Task: estimate the rev-vdW-DF2 result for an adatom of chlorine on the (111)-oriented rhodium surface (1.8 Cl atoms/nm², most stable site).
Answer: Cl vib. freq. (fixed host, min. of 3 modes) 131 cm-1, vibrational wavenumber of Cl in the frozen host (intermediate mode of three) 135 cm-1 and wavenumber ν̃ of the highest of three localised chlorine vibrations in a static lattice 228 cm-1